Computed values

Formula, Symmetry, Functional, Result
TiPtBi, R-3m, r²SCAN+rVV10, average Bader charge of Ti 1.57 e; average Bader charge of Pt -1.64 e; average Bader charge of Bi 0.07 e
Co3Ni2Ir3, C2/m, r2SCAN, average Bader charge of Co 0.42 e; average Bader charge of Ni 0.12 e; average Bader charge of Ir -0.50 e